r2SCAN+rVV10 run on bare Mo(110), surface Mo atom (bonded to 10 Mo, and to C and Hf of the adsorbate; level with the adsorbate-free surface's top heavy atom; one of 2 alike) beside intact adsorbed HfCp2Me2, coverage 0.89 per nm² (remark: partly dissociated, with a bond stretched by over 18%; at best metastable, as a reacted form is lower) finished: shortest bond length Mo-Mo = 2.64 Å, longest bond length Mo-Mo = 3.15 Å, bond length Mo-C (to the adsorbate) = 2.30 Å, bond length Mo-Hf (to the adsorbate) = 2.76 Å